Simulation summary

Within rev-vdW-DF2//r2SCAN+rVV10, the etch step *AsH2 + *AsH → *As + AsH3(g) (AsH3 forming from AsH2 and a neighbouring AsH; once the site has reacted with 3 HCl) on clean GaAs(110) (lateral cell size: 1.35 nm²) (remark: not checked against measurements; a better way to the gas may need less; the initial surface may have a lower form) is found to have an effective activation energy Ea,eff (largest rise from any state to any subsequent state, desorption included) of 1.52 eV.

Within RPBE//r2SCAN+rVV10, the reaction OH* + HCOOH → O2CH* + H2O (surface group's replacement) on OH-terminated amorphous InGaZnO₄ (6.9 OH nm⁻²) (computational cell spanning 1.16 nm^2) (remark: not checked against measurements; no saddle was found; one patch of a glass that a learned potential made; the barrier from the intact adsorbed state is unknown) is found to have an overall ΔE‡ including the desorption step (greatest rise from any state to any that follows it) of 0.00 eV.

Within rev-vdW-DF2//r2SCAN+rVV10, the ligand transfer F* + SnCl2 → Cl* + SnFCl, which hands Cl to a top Hf atom (originally bonded to 5 F and 3 O) on fluorinated monoclinic HfO2(-111), with 18.3 F per nm² (1.31 nm² cell) (remark: r2SCAN+rVV10 missed its lab check on barriers; a lower path may exist; the barrier may be largely the molecule's release from another site; the product has a lower form; the products lie above the transition state; the saddle covers only part of the step; the starting site has a lower form; the surface is metastable, as it has a lower form) is found to have an Ea,overall (largest rise from any state to a later one, incl. desorption) of 3.10 eV.

Within ωB97M-V//r2SCAN+rVV10, the ligand transfer F* + AlCl(CH3)2 → CH3* + AlFCl(CH3), which hands CH3 to a top Zn atom (originally bonded to 5 F) on ZnF2(110) (1.65 nm² cell) (remark: r2SCAN+rVV10 missed its lab check on barriers; a higher saddle may lie on the way; a more strongly bound state lies off this path) is found to have an Ea,overall (largest rise from any state to a later one, incl. desorption) of 2.50 eV.

near-surface N diffusion into the Sc-terminated ScSi(010) slab (cell axes ordered c < a < b, 1.7 N/nm², inward from its most stable site on the surface to its most stable site up to 2.15 Å deep) was studied in RPBE on rescaled rev-vdW-DF2 geometries (remark: not checked against measurements; run without spin, though it may be magnetic), where its overall classical barrier height (ZPE excluded) equals 1.69 eV.

Within ωB97M-V//r2SCAN+rVV10, the reaction O-Ti(OtBu)3* + H2O → O-Ti(OH)(OtBu)2* + tBuOH (co-reactant's ligand exchange; following O-H* + Ti(OtBu)4 → O-Ti(OtBu)3* + tBuOH; the grafted Ti is bonded to one O and one OH of the surface) on hydroxylated anatase TiO₂(001) surface with a terminal OH density of 4.7 nm⁻² (1.28 nm² simulation cell) (remark: r2SCAN+rVV10 missed its lab check on barriers; the path ends above the lowest product, and the step's own rise may be far lower) is found to have an Ea,overall incl. desorption (largest energy increase from any state to a later one) of 1.07 eV.

The reaction O-H* + Sn(iPr)(NMe2)3 → O-Sn(iPr)(NMe2)2* + HNMe2 (first ligand exchange) on bixbyite In₂O₃(111) ALD starting surface with 3.4 bridging hydroxyls (OH) per nm² (1.78 nm² simulation cell) was studied in RPBE//r2SCAN+rVV10 (remark: r2SCAN+rVV10 missed its lab check on barriers; the path ends above the lowest product, and the step's own rise may be far lower), where its Ea,overall incl. desorption (largest energy increase from any state to a later one) equals 0.74 eV.

Within r2SCAN+rVV10 on rescaled rev-vdW-DF2 geometries, Si penetration into Al-terminated θ-CuAl₂(001) (1.4 silicon atoms per square nanometre, from its most stable site on the surface to its most stable site 2.15 to 5 Å down) (remark: not checked against measurements; the saddle leads to a state with a displaced host atom) is found to have an overall classical barrier height (ZPE excluded) of 2.23 eV.

The etch step (*O)3SiF + HF(g) + NH3(g) → (*O)2SiF2 + *OH + NH3(g) (HF breaking the Si-O back bond, with NH3 as the proton's relay) on amorphous SiO₂ surface with an OH density of 4.1 nm⁻² (bonded neighbors of one Si in the initial state: F (1.59 Å), O (1.60 Å), O (1.63 Å), O (1.63 Å), lateral cell area 1.45 nm²) was studied in HSE06-D3(BJ)//r2SCAN+rVV10 (remark: r2SCAN+rVV10 missed its lab check on barriers; a better way to the gas may need less; one patch of a glass that a learned potential made; one site of one small amorphous model; the reference surface relaxed to a lower form; the surface is metastable, as it has a lower form), where its Ea,overall (largest rise from any state to a later one, incl. desorption) equals 0.75 eV.

Within r2SCAN+rVV10 on rescaled rev-vdW-DF2 geometries, outward diffusion of N at the Ru(10-10) surface (the most weakly bound atom of an adsorbed layer of 4.3 N atoms/nm² (3 per cell), with the others left on the surface, from its most stable site up to 2.15 Å deep to that on the surface) (remark: not checked against measurements) is found to have an overall classical barrier height (ZPE excluded) of 0.05 eV.

Within BEEF-vdW on rescaled rev-vdW-DF2 geometries, bulkward diffusion of O at ε-TaN(10-11) (N termination) (weakest-bound atom of a 4.8 atoms/nm² O adlayer (4 per supercell), from its preferred adsorption site to its preferred subsurface site in the top 2.15 Å, others still adsorbed) (remark: not checked against measurements; the saddle leads to a state with a displaced host atom; the saddle leads to a state with another adatom moved) is found to have an overall classical barrier height (ZPE excluded) of 3.02 eV.

outward diffusion of O at the Si/Ti-terminated Ti5Si3(0001) surface (the most weakly bound atom of an adsorbed layer of 10.4 O atoms/nm² (5 per cell), with the others left on the surface, from its most stable site up to 2.15 Å deep to that on the surface) was studied in rev-vdW-DF2 (remark: not checked against measurements; the saddle leads to a state with another adatom moved), where its overall classical barrier height (ZPE excluded) equals 2.63 eV, its shift in activation energy due to zero-point vibrations equals 0 eV and its preexponential factor A at 300 °C equals 5.3e+12 s⁻¹.

outward diffusion of B at the Rh(100) surface (1.7 B atoms/nm², from its most stable site up to 2.15 Å deep to that on the surface) was studied in r2SCAN+rVV10 on rescaled rev-vdW-DF2 geometries (remark: not checked against measurements), where its overall classical barrier height (ZPE excluded) equals 0.19 eV.

Within ωB97M-V//r2SCAN+rVV10, the reaction OH* + AcOH → OAc* + H2O (surface group's replacement) on hydroxylated wz-ZnO(0001) with 5.6 bridging OH per nm² (1.08 nm² simulation cell) (remark: not checked against measurements; no saddle was found; the polar slab has an unscreened field; the product isn't quite the equation's) is found to have an Ea,overall incl. desorption (largest energy increase from any state to a later one) of 1.10 eV.

Within rev-vdW-DF2//r2SCAN+rVV10, the etch step *Mo + *NH2 + HF(g) → *Mo-F + NH3(g) (HF turning NH2 into NH3; once the site has reacted with 2 HF) on bare β-Mo2N(001) (1.44 nm² cell) (remark: not checked against measurements; a barrierless path may exist; a better way to the gas may need less; a higher saddle may lie on the way; its electronic state is in doubt; r2SCAN+rVV10's magnetism here may be an artefact; the surface is metastable, as it has a lower form) is found to have an Ea,overall (largest rise from any state to a later one, incl. desorption) of 1.79 eV.

Within r2SCAN+rVV10, the etch step (*C)3CH + O(g) → (*C)3C• + OH(g) (O• taking H) on H-terminated diamond(111) with one H per top C atom (in-plane supercell area: 0.88 nm2) (remark: this method missed its lab check on barriers; a spin crossing wasn't calculated; no saddle was found; other bonds change too; semilocal DFT tends to lower or remove radicals' barriers; the barrier from the intact adsorbed state is unknown) is found to have an Ea,overall (largest rise from any state to a later one, incl. desorption) of 4.17 eV.